Computed values

crystal & method & remark & segregation energy of the defect from the TiN lattice interior (negative = trapped at the boundary) [eV] \\
\hline
diffusion of the interstitial Al along the Σ13 (510)[001] symmetric tilt grain boundary in rock-salt TiN & RPBE & not checked against measurements & -7.52 \\